Calculated properties

KNa₄FeO₄ (space group No. 61); r2SCAN+U; electron density-of-states effective mass: 0.52 m_0; electron effective density of states (Nc) at 300 K: 9.4e+18 cm^-3; splitting between the lowest CB and the next like-spin CB: 0.21 eV; hole mass: 23 m_0; hole density-of-states effective mass: 19 m_0; hole effective density of states (Nv) at 300 K: 2.1e+21 cm^-3
LaCu4As3 (space group P4/mmm); DFT (r2SCAN) (remark: metallic, and in good metals electrons carry most of the heat); B/G ratio: 3.04; longitudinal sound velocity: 4.35 km/s; transverse acoustic velocity: 2.08 km/s; average sound velocity: 2.34 km/s; θ_D: 269 K; amorphous limit of the lattice thermal conductivity: 0.70 W/m-K
HfRh (space group No. 62); DFT (r2SCAN); ρλ figure of merit along the worst transport axis: 29.6 ×10⁻¹⁶ Ω m²
KPb₂YI₈ (space group No. 10); r2SCAN+rVV10; n(K 3p) per atom summed over filled states: 6.0; VBM-referenced center of mass of the occupied K 3p partial DOS: -12.69 eV; n(Pb 6s) per atom summed over filled states: 2.0; VBM-referenced center of mass of the occupied Pb 6s partial DOS: -6.90 eV; n(Pb 6p) per atom summed over filled states: 1.5; n(Y 4d) per atom summed over filled states: 1.8
Na₃CrCl₆ (space group No. 163); r2SCAN+U; B/G ratio: 2.30; longitudinal sound velocity: 3.92 km/s; transverse acoustic velocity: 2.06 km/s; average sound velocity: 2.30 km/s; θ_D: 237 K; amorphous limit of the lattice thermal conductivity: 0.54 W/m-K
Ca2MgCu4Ge3 (space group P-4m2); DFT (r2SCAN); mean net atomic charge of Ca from Bader analysis: 1.40 e; mean net atomic charge of Mg from Bader analysis: 1.49 e; mean net atomic charge of Cu from Bader analysis: -0.53 e; mean net atomic charge of Ge from Bader analysis: -0.73 e
TiIrCuSn (space group No. 216); DFT (r2SCAN); electron density-of-states effective mass: 4.8 m_0; electron effective density of states (Nc) at 300 K: 2.6e+20 cm^-3; energy separation between the two lowest conduction bands: 0.28 eV; hole mass: 0.80 m_0; hole density-of-states effective mass: 7.7 m_0; hole effective density of states (Nv) at 300 K: 5.4e+20 cm^-3
LiPaCl₆ (space group No. 12); r2SCAN+rVV10; n(Pa 6d) per atom summed over filled states: 2.5; n(Pa 5f) per atom summed over filled states: 1.6; VBM-referenced center of mass of the occupied Pa 5f partial DOS: -1.05 eV; n(Cl 3p) per atom summed over filled states: 5.3; VBM-referenced center of mass of the occupied Cl 3p partial DOS: -1.31 eV